Simulation summary

| formula | symmetry | system | method | electronic density of states near the Fermi level (within about 0.4 eV) [states/eV per atom] |
|---|---|---|---|---|
| Al4Ca2CuGa3 | C222 | In-for-Ga substitution (InGa) (5-fold site), site fraction 1/9 | r2SCAN | 0.251 |